compound; symmetry; system; functional; E_vac − EF [eV]
In₂SrAs₂; P6₃/mmc; (112̄0) surface, 6.5 Å thin film; DFT-PBE; 4.0
HfC; -; (001)-oriented film, t ≈ 12 Å, outermost Hf atoms replaced with Nb; DFT-PBEsol; 3.8
Ga₂Zr₃; P4/mbm; (1 0 0) surface, 3.7 Å thin film; DFT-PBE; 3.8
LuScPt2Bi2; R3m; (11-20) surface, 9.3 Å film; DFT-PBE; 3.8